Computed values

[r2SCAN ΔSCF on r2SCAN+rVV10 geometries] fluorinated monoclinic HfO2(001) with 7.6 × 10¹⁴ bridging F atoms/cm², Hf atom (bonded to 4 Cl, and to O and F of the surface) of intact adsorbed HfCl4, surface coverage 0.95 nm⁻² (remark: its lab check passed, but had no case like this; one of several forms of this termination; the surface is metastable, as it has a lower form; its calibration, in a metal, may not carry over; less sure for a transition metal in a compound): hafnium 4f7/2 ionisation energy referred to the adsorbate-free surface's vacuum level after calibration against a single measured line = 23.04 eV
[scalar-relativistic ωB97M-V] Mg–Rb pair (neutral atoms, isolated), ΔE = E_pair − ΣE_atom, lowest electronic state identified (remark: not checked against measurements): E_int at R = 0.5 Å = 936.7 eV, E_int at R = 0.6 Å = 543.0 eV, E_int at R = 0.7 Å = 321.8 eV, E_int at R = 0.8 Å = 202.5 eV, E_int at R = 0.9 Å = 135.5 eV, E_int at R = 1 Å = 94.98 eV
[r2SCAN on r2SCAN+rVV10 geometries] HfSiO4 glass, one He atom, most stable site in a single supercell, center 3.04 Å from the nearest unperturbed host atom, shortest guest–host distance d(He–O) = 3.04 Å (remark: not checked against measurements; a learned potential made the glass): energy of solution from the gas phase (negative if energetically favourable) = -0.01 eV
[optB88-vdW//rev-vdW-DF2] adsorbed NH3 on silicon-terminated MoSi2(10-11) (hexagonal polymorph) (remark: the same calculation in rev-vdW-DF2 missed its lab check): energy of adsorption (negative = exothermic) = -0.91 eV
[transition-state theory with Eckart tunneling on PW6B95-D3(BJ)//ωB97X-D3(BJ)] the gas-phase reaction HF + Si(OH)3(Si(OH)3) → SiH(OH)3 + SiF(OH)3, second reactant: a molecular model of an oxygen vacancy, which is an Si-Si bond; surface modeled: silica (remark: not checked against measurements): log10 k at 100 °C (high-pressure limit, k in cm³ molecule⁻¹ s⁻¹) = -27.8, log10 k at 200 °C (high-pressure limit, k in cm³ molecule⁻¹ s⁻¹) = -24.8, log10 k at 300 °C (high-pressure limit, k in cm³ molecule⁻¹ s⁻¹) = -22.9, log10 k at 400 °C (high-pressure limit, k in cm³ molecule⁻¹ s⁻¹) = -21.5
[r2SCAN+rVV10] a shorted capacitor of polar (Pca21) Hf0.5Zr0.5O2 (111) between Ru(0001) electrodes, 6 cation planes thick, ordered alloy, hcp Ru strained to fit the film, abrupt single-domain model, polarization counted from cubic fluorite, with 1/2 H added for each outermost cation at its top interface, polarized toward the top interface (remark: not checked against measurements): n-type Schottky barrier shift at the top interface with respect to the stoichiometric case = -0.09 eV
[r2SCAN ΔSCF] InGaZnO4 in the amorphous phase, In atom (with a share of the trapped electrons; neighbours O at 2.19, 2.23, 2.35 and 2.36 Å; nearest metal Zn at 2.69 Å; 3.23 Å from the defect) at interstitial H (charge -1; as a hydroxyl; nearest metals Ga at 2.5 Å, In at 2.6 Å, Zn at 2.8 Å, Zn at 2.9 Å and In at 3.1 Å) (remark: not checked against measurements; a learned potential made the glass; it may ionize in a larger cell; metals trap two of the electrons, and in HSE06 such forms are almost never as stable as charge +1; without the cell's charged background, about 0.2 eV higher per unit of positive charge): E_B(In 3d) − ⟨E_B(In 3d, defect-free film)⟩ = -0.54 eV
[HSE06 (partly with r2SCAN force constants) + T-matrix] zinc-blende CSi, Cr_{Si} center, charge-neutral, N↑ − N↓ = 2 (remark: not checked against measurements; leaves out scattering by the defect's spin or reorientation; from a small supercell, whose images affect the defect strongly): resonance frequency for phonon scattering = 6.6 THz
[DFT-r2SCAN] In2O3 in the amorphous phase, O atom (bonded to 4 In; 3.28 Å from the defect) at an O vacancy holding one H (charge +1; as H on metal; the missing O was bonded to 4 In; nearest metals In at 1.8 Å, In at 2.6 Å, In at 2.6 Å, In at 3.6 Å and In at 3.6 Å) (remark: not checked against measurements; a learned potential made the glass; includes a lasting rearrangement of the glass; without the cell's charged background, about 0.2 eV higher per unit of positive charge; with the core hole its sign may differ): initial-state O 1s binding energy relative to the average for oxygen in the defect-free film = 0.04 eV, initial-state O 1s core-level shift (CLS) from the same atom's binding energy in the pristine structure = 0.18 eV
[r2SCAN+rVV10] a-Si3N4 slab terminated by NH2 (4.3 nm⁻²) and NH (4.3 nm⁻²), reaction NH2* + HCOOH → O2CH* + NH3, 1.16 nm² periodic slab model (remark: this method missed its lab check on barriers; its edge-sharing tetrahedra may be unusually reactive; one patch of a glass that a learned potential made; the slab has a lower form): E_TS − E_IS, with the adsorbed state as initial state (IS) = 0.91 eV, apparent barrier (transition state vs. separated reactants) = -0.11 eV
[r2SCAN + T-matrix and Boltzmann transport] zinc-blende GaSb [F-43m], B on Sb's site, charge -2, no free-carrier scattering, 1e20 defects/cm³, 300 K, relaxation-time approximation (remark: this method missed its lab check on dopants that give free carriers; the defect's scattering is probably a little low): phonon frequency f_50 at 50% of the accumulated κ_ph = 1.0 THz, phonon mean free path ℓ at which the normalised accumulated κ is 50% = 540 nm
[scalar-relativistic ωB97M-V] an isolated pair of neutral Al and Cr atoms, lowest electronic state found, relative to the separate atoms (remark: not checked against measurements): E_int at R = 1.6 Å = 5.484 eV, E_int at R = 1.8 Å = 2.306 eV, E_int at R = 2 Å = 0.469 eV, E_int at R = 2.2 Å = -0.665 eV, E_int at R = 2.4 Å = -1.165 eV
[LAK on r2SCAN geometries] F-43m GaAs containing 3.4×10²⁰ cm⁻³ of Cd_Ga defects (1.56% of Ga sites), periodically repeated neutral dopants, lattice constants fixed at the undoped r2SCAN values, no SOC (remark: not checked against measurements): energy separation of the L valley from the lowest conduction band minimum in the undoped crystal = 0.271 eV, change in L-valley energy upon doping, measured from the conduction band edge = 0.004 eV
[RPBE ΔSCF on r2SCAN+rVV10 geometries] clean (111) surface of rhodium, surface Rh atom (bonded to 2 H and 9 Rh; 0.2 Å above the adsorbate-free surface's top heavy atom) beside intact adsorbed H2, surface coverage 1.01 nm⁻² (remark: partly dissociated, with a bond stretched by over 18%; at best metastable, as a reacted form is lower): Fermi-referenced Rh 3d5/2 XPS binding energy calibrated to a single measured peak = 307.36 eV, E_B(Rh 3d5/2) − E_B(substrate Rh 3d5/2) = 0.14 eV
[rev-vdW-DF2] CH3C(CH2)CH3/Cu(111) adsorption system (remark: this method missed its lab check): energy of adsorption (negative = exothermic) = -0.52 eV, ΔE_form (ref. CH4(g) and H2(g)) = 2.78 eV
[r2SCAN+rVV10] polar orthorhombic (Pca21) ZrO2 with La on 12.5% of the cation sites, Si on 6.25% of the cation sites and compensating vacancies on 3.12% of the O sites, stress-free, one quasi-random Zr26La4Si2O62 cell (remark: the polar phase is strongly distorted): volume per cation = 35.43 Å^3, average anion off-centering along the polar direction, relative to the fluorite sites = 0.201 Å